DFT results

At the r²SCAN level, PbSnSSe (11-20) [R3m] (8.4-Å-thick slab) (remark: doubtful: the cells may differ in a second way, such as a distortion that only some of them made, so their differences needn't come from the stated change) shows a VBM depth below vacuum of 4.5 eV.
According to HSE, Co substituting for Rh in a sheet of RhAlCl6 (1 in 4) has a VBM depth below vacuum of 8.1 eV.
At the r²SCAN level, a 2D form of ordered Sb2Se1.5Te1.5 (remark: doubtful) shows a VBM depth below vacuum of 5.3 eV.
At the WC level, the (100) surface of AgSbS2 [P4mm] (5.5 Å film) shows a VBM depth below vacuum of 5.2 eV.
At the HSE level, the (11-20) surface of YSeF [P63/mmc] (3.9 Å film) shows a VBM depth below vacuum of 7.1 eV.
At the BEEF-vdW level, BaCu2Te2 (010) [Pnma] (6.6-Å-thick slab) shows a VBM depth below vacuum of 4.1 eV.
At the r²SCAN level, CdHg2S3 (100) [I-4m2] (8.3-Å-thick slab) shows a VBM depth below vacuum of 5.9 eV.
At the LDA level, Hg2Zn3Se2Te3 (11-20) [R3m] (6.5-Å-thick slab) shows a VBM depth below vacuum of 5.4 eV.
At the GGA-PBEsol level, InBiTe (010) [Pnma] (6.7-Å-thick slab) shows a VBM depth below vacuum of 4.1 eV.
According to r2SCAN+D3(BJ)-ATM, ScIn3S6 (010) [P21/m] (3.8-Å-thick slab) has a VBM depth below vacuum of 6.7 eV.
According to GGA-PBEsol, SnGeSeTe (11-20) [R3m] (4.2-Å-thick slab) has a VBM depth below vacuum of 4.7 eV.
According to HSE12s, CsCu2Cl2I (100) [P21/m] (14.1-Å-thick slab) has a VBM depth below vacuum of 5.7 eV.
According to HSEsol+SOC, a 2D form of Bi3InSb2Te9 [Cm] (2-layer) (remark: doubtful) has a VBM depth below vacuum of 5.3 eV.
According to r2SCAN+D4, NaBi3O4Br2 (110) [Amm2] (5.9-Å-thick slab) has a VBM depth below vacuum of 5.1 eV.
According to r2SCAN+D3(BJ), a sheet of Sb2SeTe2 [C2/m] (1 layer) has a VBM depth below vacuum of 5.2 eV.
At the r2SCAN+D3(BJ) level, a sheet of WMo4S10 [Cm] (1 layer) shows a VBM depth below vacuum of 6.1 eV.
According to HSE, the (010) surface of CaMnF6 [C2/m] (11.4 Å film) has a VBM depth below vacuum of 9.9 eV.
According to LDA, a 2D form of PdGeSe4 has a VBM depth below vacuum of 5.7 eV.
According to HSE, Cs4RuO4 (100) [I4/m] (4.3-Å-thick slab) (remark: not the ground state) has a VBM depth below vacuum of 2.5 eV.
At the HSE level, K2AuCoO4 (010) [Amm2] (11.1-Å-thick slab) shows a VBM depth below vacuum of 4.9 eV.
At the r2SCAN+rVV10 level, a 2D form of MgGeF4 [P1] (1 monolayer) shows a VBM depth below vacuum of 7.4 eV.
At the GGA-PBEsol level, Rb2AgPS4 (100) [P-1] (11.5-Å-thick slab) shows a VBM depth below vacuum of 4.1 eV.
According to HSE, ordered MgSe0.25Te0.75 (11-20) [R3m] (4.5-Å-thick slab) has a VBM depth below vacuum of 6.6 eV.
At the r²SCAN level, the (100) surface of Sn3Ge2Si [I-4m2] (8.6 Å film, hydrogen-capped) shows a VBM depth below vacuum of 4.6 eV.